Calculated properties

| formula | symmetry | system | functional | remark | result | lab value |
|---|---|---|---|---|---|---|
| Cd5SeTe4 | I4/mmm | +2% uniaxial strain along [110] | r²SCAN | - | density of states within about 0.2 eV of the Fermi level 0.359 states/eV per atom | - |
| rhombohedral Nb₂Ti₃CN₄ | #160 | uniaxial ε_[0001] = +2%, ε_⊥ = 0 | GGA-PBEsol | - | density of states within about 0.2 eV of the Fermi level 0.359 states/eV per atom; energy relative to the unstrained cell 5.901 meV/atom; uniaxial stress, positive in tension 9.807 GPa | - |
| orthorhombic NbTaO₄ | #65 | - | LAK | - | density of states within about 0.2 eV of the Fermi level 0.442 states/eV per atom | - |
| orthorhombic AgNi | #65 | - | LDA | doubtful | density of states within about 0.2 eV of the Fermi level 1.005 states/eV per atom; spin polarisation near the Fermi level -20.90 % | - |
| half-Heusler SnAuMg | - | - | PW91 | - | density of states within about 0.2 eV of the Fermi level 0.353 states/eV per atom; mean Fermi velocity 9.651 10⁵ m/s | - |
| orthorhombic SnIn₃Cu₂Ni₂ | #25 | - | GGA-PBE | - | density of states within about 0.2 eV of the Fermi level 0.500 states/eV per atom | - |
| tetragonal RuCoSi₂ | #99 | at 6 gigapascals | GGA-PBE | - | density of states within about 0.2 eV of the Fermi level 0.597 states/eV per atom; mean Fermi velocity 2.791 10⁵ m/s | - |
| rhombohedral Zr₃N₂ | #167 | - | RPBE | - | density of states within about 0.2 eV of the Fermi level 0.419 states/eV per atom | - |
| tetragonal FeSrNC₂ | #123 | constrained to the SrFeNO₂ lattice | GGA-PBEsol | - | density of states within about 0.2 eV of the Fermi level 0.915 states/eV per atom; spin polarisation near the Fermi level 22.34 %; largest spin moment on one atom 1.193 μB | - |
| hexagonal Cd₂SeTe | #187 | at 3 gigapascals | GGA-PBE | - | density of states within about 0.2 eV of the Fermi level 0.150 states/eV per atom; mean Fermi velocity 3.950 10⁵ m/s | - |
| tetragonal SnTaSr₂O₆ | #123 | - | PW91 | doubtful | density of states within about 0.2 eV of the Fermi level 0.117 states/eV per atom | - |
| orthorhombic Co₂BaCN | #69 | ε_biax = +1.5% in the (001) plane | GGA-PBEsol | - | density of states within about 0.2 eV of the Fermi level 0.559 states/eV per atom; energy relative to the unstrained cell 9.930 meV/atom; mean in-plane stress, positive in tension 6.262 GPa | - |
| PdSe | Fm-3m | - | optB86b-vdW | - | density of states within about 0.2 eV of the Fermi level 0.565 states/eV per atom; mean Fermi velocity 9.537 10⁵ m/s | - |
| MnIrPt4Al2 | R-3m | - | r²SCAN | - | density of states within about 0.2 eV of the Fermi level 0.525 states/eV per atom; spin polarisation near the Fermi level 0.75 %; largest spin moment on one atom 3.904 μB | - |
| tetragonal VHfN₂ | #123 | - | LDA | - | density of states within about 0.2 eV of the Fermi level 0.732 states/eV per atom; mean Fermi velocity 4.391 10⁵ m/s | - |
| Fe3Si | Fm-3m | - | GGA-PBE | - | density of states within about 0.2 eV of the Fermi level 0.754 states/eV per atom; mean Fermi velocity 2.595 10⁵ m/s; spin polarisation near the Fermi level -12.31 %; largest spin moment on one atom 2.511 μB | ordered moment = 2.2 μB (DO3, for Fe, Fe [B] site, 8 Fe neighbours) |
| hexagonal SiGe | #194 | - | LDA | doubtful | density of states within about 0.2 eV of the Fermi level 0.359 states/eV per atom | - |
| BiIn | P4/mmm | - | GGA-PBEsol | - | density of states within about 0.2 eV of the Fermi level 0.530 states/eV per atom; Drude plasma energy (mean over directions) 7.926 eV; Drude plasma energy (in the basal plane) 8.442 eV; Drude plasma energy (along c) 6.777 eV; resistivity times mean free path, ρλ (mean over directions) 9.424 10⁻¹⁶ Ω m²; resistivity times mean free path, ρλ (in the basal plane) 8.665 10⁻¹⁶ Ω m² | - |
| FeB-type titanium monosilicide | - | uniaxially strained by -3.6% along [100] | r²SCAN | - | density of states within about 0.2 eV of the Fermi level 0.262 states/eV per atom | - |
| TiMoSi2 | P21/m | -3.6% uniaxial strain along [001] | GGA-PBEsol | - | density of states within about 0.2 eV of the Fermi level 0.433 states/eV per atom; energy relative to the unstrained cell 11.81 meV/atom; uniaxial stress, positive in tension -7.580 GPa | - |
| rhombohedral BiGaPd₃S₂ | #166 | ε_biax = +3% in the (10-10) plane | GGA-PBE | - | density of states within about 0.2 eV of the Fermi level 0.428 states/eV per atom; energy relative to the unstrained cell 7.557 meV/atom; mean in-plane stress, positive in tension 2.072 GPa | - |
| monoclinic ZnPtTi₄ | #12 | constrained to the Zr₄PtZn lattice | LDA | - | density of states within about 0.2 eV of the Fermi level 0.976 states/eV per atom | - |
| rock salt scandium monoantimonide | #225 | - | GGA-PBEsol | - | density of states within about 0.2 eV of the Fermi level 0.186 states/eV per atom; mean Fermi velocity 6.509 10⁵ m/s | - |
| orthorhombic Al₂PtTi | #31 | - | GGA-PBE | - | density of states within about 0.2 eV of the Fermi level 0.670 states/eV per atom | - |